{"compound": "clean NiSi(010) slab (Miller indices referred to the Pnma cell with b shortest)", "system": "C atom (bonded to 2 H, O and C; one of 4 alike) of intact adsorbed Si(OEt)4, coverage 0.44 per nm²", "method": "PBEsol ΔSCF on r2SCAN+rVV10 geometries", "remark": "its lab check passed, but had no case like this; the thin slab distorts; the surface is metastable, as it has a lower form", "core-level C 1s binding energy (from the Fermi level, calibrated to one measured line) [eV]": 287.22}
{"compound": "Nb in place of one Mo atom 4.6 Å below the Si-terminated hexagonal MoSi2(10-11) surface", "method": "rev-vdW-DF2", "remark": "this method missed its lab check on pure metals", "substitution energy (Nb taken from solid Nb, Mo returned to solid Mo) [eV]": -0.19}